Calculated properties

At the SevenNet-l3i5+D3(BJ) (machine-learned potential) level, Be2Zn2TeS3 (space group Pm) shows a bulk elastic modulus of 71 GPa.